Q: What does r2SCAN+D4, averaged at 300 K give for Mo2CCl2 (P-3m1)?
A: The direction-averaged hole mass is 2.71 m₀.

Q: What does a calculation of effective masses (r2SCAN on HSE06's structure, without spin-orbit coupling) give for akimotoite (MgSiO3) (R-3)?
A: The direction-averaged hole mass is 4.12 m₀, the electron effective mass for density of states calculations is 0.41 m₀, the smallest principal value of the conduction-band effective mass tensor is 0.40 m₀, the electron effective mass in the heaviest direction is 0.43 m₀, the energy of the next band above the CBM at the same k-point, relative to the CBM is 3.51 eV and the density of states effective mass of holes m_dh is 12.31 m₀.

Q: What does a calculation of effective masses (r2SCAN on HSE06's structure, without spin-orbit coupling) give for double perovskite Ba2YSbO6 (Fm-3m)?
A: The direction-averaged hole mass is 2.18 m₀, the electron effective mass for density of states calculations is 0.43 m₀, the smallest principal value of the conduction-band effective mass tensor is 0.44 m₀, the electron effective mass in the heaviest direction is 0.44 m₀, the energy of the next band above the CBM at the same k-point, relative to the CBM is 0.41 eV and the density of states effective mass of holes m_dh is 7.17 m₀.

Task: estimate the r2SCAN+rVV10, averaged at 300 K result for indium monotelluride (C2/m).
Answer: direction-averaged hole mass 1.33 m₀
In the lab, InTe (tetragonal, I4/mcm) shows a hole mass of 0.26 m_e.

Q: What does r2SCAN, averaged at 300 K give for CaMnZnP₂ (P2/m)?
A: The direction-averaged hole mass is 0.90 m₀.

Q: What does r2SCAN, averaged at 300 K give for Hg2GeSe2S2 (P21)?
A: The direction-averaged hole mass is 0.93 m₀.

Q: What does a calculation of effective masses (r2SCAN on HSE06's structure, without spin-orbit coupling) give for lithium oxide (Fm3̄m)?
A: The direction-averaged hole mass is 2.18 m₀, the electron effective mass for density of states calculations is 1.12 m₀, the smallest principal value of the conduction-band effective mass tensor is 0.52 m₀, the electron effective mass in the heaviest direction is 0.52 m₀, the energy of the next band above the CBM at the same k-point, relative to the CBM is 5.00 eV and the density of states effective mass of holes m_dh is 7.13 m₀.

Q: What does r2SCAN, averaged at 300 K give for Ga₂AsSeCl (Pmn2₁)?
A: The direction-averaged hole mass is 0.33 m₀.

Q: What does r2SCAN+rVV10, averaged at 300 K give for In₃P₂SCl (Pmn2₁)?
A: The direction-averaged hole mass is 0.36 m₀.

Task: estimate the r2SCAN+rVV10, averaged at 300 K result for HgSn₂S₅ (P2₁/m).
Answer: direction-averaged hole mass 1.04 m₀

Task: estimate the a calculation of effective masses (r2SCAN on HSE06+D3's structure, without spin-orbit coupling) result for Cd2P2Se6 (R-3).
Answer: direction-averaged hole mass 1.05 m₀, electron effective mass for density of states calculations 0.29 m₀, smallest principal value of the conduction-band effective mass tensor 0.16 m₀, electron effective mass in the heaviest direction 1.03 m₀, energy of the next band above the CBM at the same k-point, relative to the CBM 0.91 eV and density of states effective mass of holes m_dh 4.29 m₀

Q: What does PBE, averaged at 300 K give for CuAsTe₂ (P6₃mc)?
A: The direction-averaged hole mass is 0.72 m₀.

Q: What does r2SCAN, averaged at 300 K give for InSn₂Br₄Cl (I4/mcm)?
A: The direction-averaged hole mass is 1.09 m₀.

Q: What does r2SCAN+rVV10, averaged at 300 K give for MgSc2Te2I4 (C2/m)?
A: The direction-averaged hole mass is 0.60 m₀.

Q: What does r2SCAN+D4, averaged at 300 K give for HgCdSbBr (Pmma)?
A: The direction-averaged hole mass is 0.42 m₀.

Q: What does r2SCAN+D4, averaged at 300 K give for GaGe₃Te (R3̄m)?
A: The direction-averaged hole mass is 0.30 m₀.

Q: What does a calculation of effective masses (r2SCAN on HSE06's structure, without spin-orbit coupling) give for inverse spinel magnesium orthostannate (Imma)?
A: The direction-averaged hole mass is 3.25 m₀, the electron effective mass for density of states calculations is 0.33 m₀, the smallest principal value of the conduction-band effective mass tensor is 0.32 m₀, the electron effective mass in the heaviest direction is 0.36 m₀, the energy of the next band above the CBM at the same k-point, relative to the CBM is 2.47 eV and the density of states effective mass of holes m_dh is 16.62 m₀.

Task: estimate the r2SCAN, averaged at 300 K result for LuTeCl (Pmmn).
Answer: direction-averaged hole mass 0.43 m₀

Q: What does r2SCAN+rVV10, averaged at 300 K give for Cd₂SbI (Pna2₁)?
A: The direction-averaged hole mass is 1.02 m₀.

Q: What does r2SCAN+rVV10, averaged at 300 K give for MgTiNi₂Bi₂ (I4̄2d)?
A: The direction-averaged hole mass is 0.78 m₀.

Task: estimate the r2SCAN+rVV10, averaged at 300 K result for Tl₃OBr (Pmma).
Answer: direction-averaged hole mass 0.40 m₀

Task: estimate the r2SCAN+rVV10, averaged at 300 K result for mercury(I) perrhenate (P1̄).
Answer: direction-averaged hole mass 1.39 m₀

Q: What does r2SCAN+D4, averaged at 300 K give for ZrNI (R-3m)?
A: The direction-averaged hole mass is 0.75 m₀.

Q: What does r2SCAN+rVV10, averaged at 300 K give for Tl₃I₂Br (Cmmm)?
A: The direction-averaged hole mass is 0.44 m₀.

Task: estimate the r2SCAN, averaged at 300 K result for Sr4PbO5 (I4/m).
Answer: direction-averaged hole mass 0.62 m₀

Task: estimate the PBE, averaged at 300 K result for thallium antimony sulfide (C2/c).
Answer: direction-averaged hole mass 0.686 m₀

Q: What does r2SCAN, averaged at 300 K give for ZnAl2GeO6 (R3)?
A: The direction-averaged hole mass is 2.43 m₀.

Q: What does r2SCAN, averaged at 300 K give for silver selenide (Pbcm)?
A: The direction-averaged hole mass is 0.85 m₀.
Measurements on Ag2Se (P212121) find a hole mass of 0.54 m_e.

Q: What does r2SCAN, averaged at 300 K give for PbGeTeO6 (P312)?
A: The direction-averaged hole mass is 0.70 m₀.

Q: What does r2SCAN+rVV10, averaged at 300 K give for NaZnScTe₃ (Cmcm)?
A: The direction-averaged hole mass is 0.48 m₀.

Q: What does r2SCAN, averaged at 300 K give for In3AlO6 (R3)?
A: The direction-averaged hole mass is 2.90 m₀.

Q: What does r2SCAN+rVV10, averaged at 300 K give for Ca₂SBr₂ (P3̄m1)?
A: The direction-averaged hole mass is 1.22 m₀.